DFT results

Compound & Symmetry & System & Functional & Remark & Result \\
\hline
V2N & P-31m & Mn migration by the vacancy mechanism, on V's site, paired with a vacancy of V & RPBE on r2SCAN geometries & - & m_Mn, lowest-energy state 1.97 Bohr magnetons \\
Cu & Fm-3m, no. 225 & interstitial O paired with Mn substituting for Cu, supercell of 108 sites, pair distance 1.90 Å, 4 shared host neighbours, O with 5 neighbouring Cu & DFT (r2SCAN) & - & atomic magnetic moment of manganese 3.84 Bohr magnetons; atomic magnetic moment of oxygen 0.05 Bohr magnetons \\
Os & P6$_{3}$/mmc, no. 194 & substitutional Mn impurity & PBEsol on r2SCAN geometries & - & atomic magnetic moment of manganese 0 Bohr magnetons \\
Ti$_{3}$SiC$_{2}$ & P6$_{3}$/mmc, no. 194 & Mn diffusing interstitially & optB86b-vdW on r2SCAN geometries & - & m_Mn, lowest-energy state 0 Bohr magnetons \\
Ir & Fm-3m, no. 225 & complex of two manganese atoms replacing two iridium atoms, supercell of 108 sites, pair 3.82 Å apart on sites 3.85 Å apart with 4 host neighbours in common, moments aligned parallel & DFT (r2SCAN) & - & atomic magnetic moment of manganese 3.53 Bohr magnetons \\
AlV$_{2}$C & P6$_{3}$/mmc, no. 194 & Mn in an interstitial position & optB86b-vdW on r2SCAN geometries & - & atomic magnetic moment of manganese 0.92 Bohr magnetons \\
Ru & P63/mmc & solute Mn on the (0001) surface, unreconstructed, with the B step (close-packed, with a triangular microfacet), on the vicinal (01-19) surface with terraces 10.5 Å wide on average, between A and B steps in turn, one Mn per 8.1 Å of step, with Mn in place of a step-edge Ru atom & r2SCAN+rVV10 on rescaled PBEsol geometries & relaxed with another moment than this method's; this functional magnetizes the slab & atomic magnetic moment of manganese 3.9 Bohr magnetons \\